Simulation summary

YAuSTe (space group R-3m) was studied in PET-OMAD-S (machine-learned potential), where its C$_{44}$ equals 17.63 GPa, its ν (Hill average) equals 0.415, its aggregate compressional wave velocity V$_{P}$ equals 3.309 km s⁻¹, its polycrystalline shear wave velocity equals 1.264 km s⁻¹ and its θ$_{D}$ from elastic constants equals 146.8 K.

Sn$_{3}$Mg$_{3}$S$_{2}$Se$_{4}$ (space group P$\bar{3}$m1, no. 164) was studied in DFT (r2SCAN), where its volumetric mass density equals 4.883 g/cm^3, its mean nearest-neighbour distance equals 2.819 Å, its cell length a equals 3.976 Å, its length of lattice vector c equals 20.10 Å and its ⟨d⟩ from the Mg site to its 6 NNs equals 2.726 Å.